{"compound": "rearranged form of bare monoclinic ZrO2(001), after adsorbing 5.6 HF per nm²", "system": "removal of one surface atom as ZrF4(g), 1.07 nm² cell", "method": "rev-vdW-DF2//r2SCAN+rVV10", "remark": "not checked against measurements; a rebuilt layer, which a real surface needn't reach; an upper bound", "ΔE_rem (minimum over sites found, any ligands supplied by the surface) [eV]": 4.24}
{"compound": "monoclinic Ga2O3", "system": "Sb atom occupying a Ga lattice site, charge +1, spin 1/2, on the Ga site with 6 O at a mean 2.00 Å, about Cs symmetry, nucleus: Ga with 4 O at 1.82 to 1.85 Å, 3.42 Å from the atom with the most spin, mean of 2 alike", "method": "r2SCAN on HSE06 geometries", "remark": "this charge is never the stable one; the isotropic part lacks core polarization; in a test radical the isotropic part was over 25% off the all-electron value", "A_iso(⁶⁹Ga) [MHz]": 84.9, "Ga-69 dipolar hyperfine constant A_dip (A∥ = A_iso + 2A_dip) [MHz]": 2.39}
{"compound": "Si(111), with one H on each top Si atom", "system": "F atom (in C2H2F3O2; bonded to C; one of 3 alike) of reacted CF3COOH (turned into C2H2F3O2 (with H from the slab, on Si)), coverage 0.87 per nm²", "method": "r2SCAN on r2SCAN+rVV10 geometries", "remark": "other products may be lower", "Q_Bader of F (ground state) [e]": -0.67, "Bader charge of F with the core hole (hole charge included) [e]": 0.07, "increase in the adsorbate's Bader electron population with the core hole (an overestimate of the charge transfer)": 0.09, "difference between the highest and lowest initial-state F 1s shifts of like atoms [eV]": 0.07}
{"compound": "hexagonal La2O3", "system": "Mn atom occupying a La lattice site, charge +1, spin 3/2, about Cs symmetry, nucleus: O with 1 Mn at 1.83 Å and 3 La at 2.54 to 2.61 Å, 1.83 Å from the atom with the most spin", "method": "r2SCAN on HSE06 geometries", "remark": "this charge is never the stable one", "¹⁷O quadrupole coupling constant [MHz]": 1.48, "spin density integrated over the atom's Voronoi cell [electrons]": 0.087}
{"compound": "BiSbTe3", "space_group": "P2/m", "system": "Ca on Bi's site, an ordered alloy", "method": "r2SCAN+rVV10 with HSE06 band edges + a hydrogenic model with r2SCAN's band mass", "remark": "an unsure finite-size correction; spin-orbit coupling matters here, and is left out; this method missed its lab check", "acceptor ionization energy (0/-) [eV]": 0.00, "Ec − ε(0/-) [eV]": 0.60}
{"compound": "argon at the (10-12)[1-210] symmetric tilt grain boundary in hcp ruthenium", "system": "Γ = 1/0.69 atoms/nm²", "method": "DFT (PBEsol)", "remark": "the same calculation in r2SCAN missed its lab check", "lowest segregation energy, referenced to a substitutional site in bulk Ru (negative values favour segregation) [eV]": -1.41}
{"compound": "amorphous InGaZnO4 with 6.9 OH groups/nm²", "system": "Zr atom (in C4H12N2Zr; bonded to 2 N, and to 3 O of the surface) of the adsorbed product of the step O-H* + O-Zr(NMe2)3* → (O)2Zr(NMe2)2* + HNMe2 (earlier: Zr(NMe2)4 binds at O-H and loses NMe2 as HNMe2), surface coverage 0.86 nm⁻²", "method": "PBEsol ΔSCF on r2SCAN+rVV10 geometries", "remark": "its lab check passed, but had no case like this; one small patch, and a learned potential made the glass; the surface is metastable, as it has a lower form; its calibration, in a metal, may not carry over; the product may have lower forms; less sure for a transition metal in a compound", "Zr 3d5/2 core ionization energy (relative to the vacuum level of the surface with no adsorbate, calibrated using one experimental peak) [eV]": 185.00}
{"compound": "(100)-oriented LiF surface", "system": "ligand transfer F* + ZrCl4 → Cl* + ZrFCl3, which hands Cl to a top Li atom (originally bonded to 5 F), 1.18 nm² surface cell", "method": "r2SCAN+rVV10", "product-state length of the new Cl-Li bond [angstrom]": 2.37}